Simulation summary

tetragonal LaRh5Si2 in No. 139 by DFT (r2SCAN) → shear modulus G 69 GPa, E 184 GPa
MnP-type RhSb by DFT (r2SCAN) → shear modulus G 64 GPa, E 167 GPa
orthorhombic Ti2Rh5Al in No. 55 by DFT (r2SCAN) → shear modulus G 108 GPa, E 279 GPa